DFT results

Calculations on orthorhombic CuSnCd2O4 (Imm2, No. 44) with DFT (LDA) (remark: doubtful: it includes the strain energy of another functional's geometry) yield a formation energy per atom of -1.08 eV atom⁻¹.

With DFT (LDA), we obtain for hexagonal Hf2N2Se (P63/mmc, No. 194) a formation energy per atom of -2.17 eV atom⁻¹.

Calculations on triclinic C12H12Cl4AuN2 (P-1, No. 2) with r²SCAN+D3(BJ) (remark: doubtful: a missing or small moment may come from starting with too little spin, or none) yield a formation energy per atom of -0.21 eV atom⁻¹.

Calculations on tetragonal Ni4SnS4 (I-42m, No. 121) with PET-OMat-S (machine-learned potential) yield a formation energy per atom of -0.09 eV atom⁻¹.

With DFT-PBEsol, we obtain for orthorhombic GaIn5P5As (Pmm2, No. 25) a formation energy per atom of -0.22 eV atom⁻¹.

Calculations on trigonal Ni2Co7 (P-31m, No. 162) with DFT (LDA) (remark: doubtful: it includes the strain energy of another functional's geometry) yield a formation energy per atom of 0.04 eV atom⁻¹.

Calculations on tetragonal RuPdMgGe2 (I-4m2, No. 119) with MACE-MPA-0 (machine-learned potential) yield a formation energy per atom of -0.32 eV atom⁻¹.

Calculations on monoclinic AlLaPAs (Cm, No. 8) with DFT-PBEsol yield a formation energy per atom of -0.78 eV atom⁻¹.

With MS0, we obtain for monoclinic ordered ZrI2Br0.5Cl0.5 (Pm, No. 6) (remark: doubtful: it includes the strain energy of another functional's geometry) a formation energy per atom of -1.34 eV atom⁻¹.

With DFT-HSE06, we obtain for hexagonal NaKRbSb (P63mc, No. 186) a formation energy per atom of -0.48 eV atom⁻¹.

With DFT-HSE06, we obtain for triclinic MoNb2TaC4 (P1, No. 1) (P1 order) (remark: doubtful: it includes the strain energy of another functional's geometry) a formation energy per atom of -0.51 eV atom⁻¹.

With DFT-HSE06, we obtain for monoclinic SnMg2Si2O8 (C2/m, No. 12) a formation energy per atom of -2.51 eV atom⁻¹.

Calculations on tetragonal ScBa2Se4 (I4/mmm, No. 139) with DFT-PBEsol yield a formation energy per atom of -1.71 eV atom⁻¹.

Calculations on orthorhombic ordered SrCuSn0.5Ge1.5 (Amm2, No. 38) with DFT-r2SCAN yield a formation energy per atom of -0.44 eV atom⁻¹.

With DFT-r2SCAN, we obtain for orthorhombic Hg2CdTe3 (Cmc21, No. 36) a formation energy per atom of -0.31 eV atom⁻¹.

Calculations on tetragonal PtTi8 (I4/mmm, No. 139) with DFT-r2SCAN yield a formation energy per atom of -0.20 eV atom⁻¹.

Calculations on tetragonal Sn2ZnLu (P4/nmm, No. 129) with optB88-vdW (remark: doubtful: it includes the strain energy of another functional's geometry) yield a formation energy per atom of -0.36 eV atom⁻¹.

Calculations on 3R-ScAgO2 with DFT-PBEsol yield a formation energy per atom of -2.33 eV atom⁻¹.

Calculations on orthorhombic ordered Ta0.5Nb0.5O2 (Pmn21, No. 31) with DFT-PBEsol yield a formation energy per atom of -2.68 eV atom⁻¹.

Calculations on tetragonal TaCaO3 (I4/mcm, No. 140) with DFT-PBEsol yield a formation energy per atom of -2.88 eV atom⁻¹.

When TiTe2 (P-3m1) is measured, the formation enthalpy is -50.9 kcal/mol. With r²SCAN+rVV10, we obtain for hexagonal TiTe2 (P63mc, No. 186) a formation energy per atom of -0.83 eV atom⁻¹.

With DFT-r2SCAN, we obtain for AuSbSn (R-3m) (remark: doubtful: it relaxed to a cell whose proportions differ from the given one's by over 8%) a formation energy per atom of 0.01 eV atom⁻¹.

With PET-OMat-S (machine-learned potential), we obtain for monoclinic Al3Te4 (C2/m, No. 12) a formation energy per atom of -0.32 eV atom⁻¹.

With DFT-PBEsol, we obtain for tetragonal GaAu6Pd (I4/mmm, No. 139) a formation energy per atom of -0.13 eV atom⁻¹.

Calculations on monoclinic SnMg3Ge5P6 (Cm, No. 8) with MS0 (remark: doubtful: it includes the strain energy of another functional's geometry) yield a formation energy per atom of -0.14 eV atom⁻¹.

With DFT (LDA), we obtain for orthorhombic Pb2Si2CGe3 (Cmm2, No. 35) (remark: doubtful: it includes the strain energy of another functional's geometry) a formation energy per atom of 0.46 eV atom⁻¹.

Calculations on MgPt5P (P4/mmm) with LAK (remark: doubtful: it includes the strain energy of another functional's geometry) yield a formation energy per atom of -0.62 eV atom⁻¹.

Calculations on orthorhombic Ni3CoFe (Imm2, No. 44) with DFT-HSE06 (remark: doubtful: it includes the strain energy of another functional's geometry) yield a formation energy per atom of -0.13 eV atom⁻¹.

Calculations on tetragonal Al2LiAgTe4 (I-4, No. 82) with DFT-r2SCAN yield a formation energy per atom of -0.65 eV atom⁻¹.

With SCAN, we obtain for tetragonal AgRuW2 (P4/mmm, No. 123) a formation energy per atom of 0.45 eV atom⁻¹.

With rev-vdW-DF2, we obtain for monoclinic Pb5S2I6 (C2/m, No. 12) a formation energy per atom of -0.84 eV atom⁻¹.

With DFT-PBEsol, we obtain for hexagonal V2ScB6 (P63/mmc, No. 194) a formation energy per atom of -0.85 eV atom⁻¹.